crystal & space group & method & remark & density of electronic states g(E) within roughly 0.2 eV on either side of the Fermi level [states/eV per atom] \\
\hline
CaPdPO6 & P312 & PBEsol & doubtful: the average over energy may be far from the value at the Fermi level itself, and can even change the other way & 0.683 \\